| Compound | Symmetry | Theory | Result | measured |
|---|---|---|---|---|
| Ni3RhTe2 | P4mm | r2SCAN | ρ 9.61 g/cm³; energy above the convex hull of competing phases 222 meV atom⁻¹; energy of cohesion 4.01 eV atom⁻¹; N(E_F) 0.91 per eV per atom | - |
| platinum arsenide PtAs₂ | Pa3̄, cubic | PBEsol | ρ 10.71 g/cm³; energy above the convex hull of competing phases -328 meV atom⁻¹ | density = 10.58 g/cm³ (sperrylite, 298 K) |
| rubidium copper tungsten sulfide Rb₉Cu₉W₂S₁₃ | P2₁, monoclinic | r2SCAN | ρ 3.50 g/cm³; energy above the convex hull of competing phases 41 meV atom⁻¹; energy of cohesion 3.77 eV atom⁻¹ | - |
| AgS2 | C2/m | r2SCAN+rVV10 | ρ 4.49 g/cm³; energy above the convex hull of competing phases 92 meV atom⁻¹; energy of cohesion 3.11 eV atom⁻¹; N(E_F) 0.42 per eV per atom | - |